reaction Al(N(CH3)2)3* → Al(N(CH3)2)2* + N(CH3)2* on Al-terminated RuAl(100) precovered with 3.1 N(CH3)2 per nm², 1.61 nm² cell / rev-vdW-DF2 (remark: the layer rearranges into a higher form than its reference, and a lower one may exist; the search may have missed a lower arrangement of the layer) / aluminum-nitrogen distance in the activated complex (bond being broken) 3.18 angstrom / modulus of the imaginary harmonic frequency of the transition structure on a rigid slab 122 cm-1 / net Bader charge of the adsorbate at the transition state -0.55 e / zero-point energy contribution to the forward activation barrier -0.04 eV
the reaction Al(N(CH3)2)Cl2* → AlCl2* + N(CH3)2* on Al/Cu-terminated η2-CuAl(001) (axes b < c < a) / rev-vdW-DF2 / aluminum-nitrogen distance in the activated complex (bond being broken) 4.53 angstrom / modulus of the imaginary harmonic frequency of the transition structure on a rigid slab 60 cm-1 / net Bader charge of the adsorbate at the transition state -0.74 e / zero-point energy contribution to the forward activation barrier -0.09 eV
the reaction AlH3(N(CH3)3)* → AlH3* + N(CH3)3* on Al-terminated γ-TiAl(110) precovered with 7.3 Br per nm², 1.37 nm² cell / rev-vdW-DF2 (remark: the layer has a lower arrangement that the search missed; the barrier may be too high, as the path starts above the reactants' lowest state; the saddle has no imaginary mode on a rigid slab; the surface itself rearranges; counts from the reactant's rearranged layer; the top may be too high, as its layer is in a higher form than the reactant's; may include a further rebuilding of the surface) / aluminum-nitrogen distance in the activated complex (bond being broken) 3.38 angstrom / net Bader charge of the adsorbate at the transition state -0.88 e / zero-point energy contribution to the forward activation barrier -0.08 eV
the reaction AlH(Me-amd)* → AlH* + Me-amd* on Al/Cu-terminated θ-CuAl2(101), Me-amd: N,N'-dimethylacetamidinate / rev-vdW-DF2 / aluminum-nitrogen distance in the activated complex (bond being broken) 2.31 angstrom / modulus of the imaginary harmonic frequency of the transition structure on a rigid slab 41 cm-1 / net Bader charge of the adsorbate at the transition state -0.63 e / zero-point energy contribution to the forward activation barrier -0.01 eV